Formula; System; Functional; Remark; Net spin on the atom (in its Voronoi cell) [electrons]
silicon; C–As complex (Cᵢ–As_Si), charge 0, spin 1/2, about Cs symmetry, nucleus: Si with 1 C at 1.86 Å and 3 Si at 2.32 to 2.43 Å, 1.86 Å from the atom with the most spin; PBEsol on HSE06 geometries; sensitive to the k-mesh; 0.022